Within SOGGA11, a neutral Au monovacancy (site 2 of 2) in Au6AgSn (#187) (24-atom cell, μi = μi(pure element)) (remark: doubtful: it includes the strain energy of another functional's geometry) is found to have a defect formation energy of 0.29 eV.

Within HISS, TiPtPd (#62) is found to have an electronic density of states near the Fermi level (within about 0.4 eV) of 0.402 states/eV per atom.

A neutral Pt vacancy in Y2Pt2In3 (C2/m) (28-atom cell, from the pure elements) was studied in PBEsol, where its defect formation energy equals 2.17 eV.

A neutral Hf vacancy in a sheet of HfTi2Te6 (36-atom cell) was studied in HSE12s (remark: doubtful), where its ionization potential equals 5.25 eV.

Within r2SCAN, MgLaSn (#194) is found to have a lattice parameter a of 4.978 angstrom and a cell parameter along the c axis of 7.793 angstrom.

Within r2SCAN, a (101) film of Mg3AuAg2 (about 9 Å thick ({310} on the underlying cubic axes)) is found to have a WF of 3.66 eV.

Sc2Zr3Ni2 (001) (#12) (15.0 Å thick) was studied in HISS (remark: doubtful: it includes the strain energy of another functional's geometry), where its surface energy equals 1.85 J/m2.

Within HISS+SOC, In2SnTeO8 (Cmmm) is found to have an effective mass of electrons of 0.27 mₑ.

Within r2SCAN, Pd replacing Ge (next to 3 Co and 6 Ti) in TiCoGe (#157) (1/9 substitution) (remark: doubtful: the cells may be in different spin or electronic states, so their differences needn't come from the stated change) is found to have a total magnetization of the cell of 8.949 μB and a max. atomic spin moment ms of 1.515 μB.

A neutral Au monovacancy (site 3 of 3) in Ba2MgAu4Zn3 (#115) (30 atoms/cell) was studied in WC, where its electronic density of states near the Fermi level (within about 0.4 eV) equals 0.493 states/eV per atom.

A 2D form of 4H-PbI2 (#186) (number of layers: 1) was studied in PBEsol+D3, where its CBM depth below vacuum equals 3.62 eV.

Ti8Mn2Co3Rh3 (#139) was studied in r2SCAN (remark: doubtful), where its magnetic moment per atom equals 0.22 μB per atom.

NiSi (110) (#59) (8.8 Å thick) was studied in r2SCAN, where its surface energy equals 1.00 J/m2.

Within r2SCAN, Hf2TaMoSi2 (#31) is found to have a heat of formation of -0.78 eV atom⁻¹.

In8As3Sb5 (Cm) was studied in r2SCAN, where its heat of formation equals -0.28 eV atom⁻¹.

A neutral S monovacancy (site 3 of 4) in GeSb4S7 (#164) (36-atom cell, μi = μi(pure element)) was studied in r2SCAN+rVV10 (remark: doubtful: it includes the strain energy of another functional's geometry), where its defect formation energy equals 1.43 eV.